First-principles data

Q: What does HSE give for ordered CaMgSi0.5Ge0.5 [Pmc21, #26] (remark: doubtful: the gap is so narrow that the bands may be inverted)?
A: The direction-averaged hole mass mh (harmonic mean) is 0.215 m_e.

Task: estimate the r²SCAN result for AgAuSn8 [C222, #21] (under biaxial strain of -2% in the (100) plane).
Answer: longest Au bond length in the first coordination shell 2.899 angstrom and strain along the (100) plane normal 2.590 %

Task: estimate the TPSS result for ZrTaSi [I4/mmm].
Answer: N(E) within ~0.2 eV of EF 0.502 states/eV per atom

Task: estimate the PET-MAD-S 1.6+D3(BJ) (machine-learned potential) result for ordered Mg0.4Cd0.2Zn0.4S [I-4m2, #119] (under biaxial strain of -1.5% in the (001) plane).
Answer: E(ε) − E(0) 2.100 meV per atom and avg. in-plane stress (+ = tension) -1.065 GPa

Task: estimate the PBEsol+DMFT result for Hf2NbAs [P4/mmm, #123].
Answer: maximum PM-phase persistent d-shell moment 0.100 Bohr magnetons, highest instantaneous on-site magnetic moment of the d electrons 1.690 Bohr magnetons and quasiparticle mass enhancement 1.051

Q: What does GGA-PBEsol give for ordered CaS0.5Te0.5 [R3m, #160] (remark: without LO-TO splitting)?
A: The highest phonon wavenumber at q = 0 (without LO–TO splitting) is 255 cm-1.

Q: What does PET-OMAD-S (machine-learned potential) give for ordered Cd0.5Hg0.5S [R3m, #160] (remark: without LO-TO splitting)?
A: The highest phonon wavenumber at q = 0 (without LO–TO splitting) is 289 cm-1.

Task: estimate the r2SCAN-L result for Sr6S5Se [C2/m, #12].
Answer: calculated E_gap 2.64 eV

Task: estimate the MACE-MPA-0 (machine-learned potential) result for MnPdNi4 [F-43m, #216].
Answer: polycrystalline longitudinal elastic wave velocity vl 5.450 km/s, S-wave velocity of the polycrystalline material 2.856 km/s and Debye temperature from elastic constants 408.9 K

Task: estimate the rMS-RPBEl result for Sc3Ni2Hg [P4/mmm, #123] (in the unit cell of Sc3Ni2Zn).
Answer: N(E) within ~0.2 eV of EF 0.698 states/eV per atom

Task: estimate the GLLB-SC result for ordered Cd0.875Hg0.125Te [P3m1, #156].
Answer: calculated Eg (direct) 0.850 eV

Task: estimate the PET-MAD-S 1.6 (machine-learned potential) result for Sn2PbSi5 [P-42m, #111] (-2.25% uniaxial strain parallel to [001]).
Answer: lowest zone-centre optic mode frequency (negative when imaginary) 56.91 cm-1